[r²SCAN+rVV10] the coincidence interface of Cu(111) with two sheets of graphene, matched at 12:13 surface cells, rotated by 16.1°, graphene strained by -1.5% and -1.5% (remark: an idealized interface): r_min(Cu–C) across the interface = 3.28 Å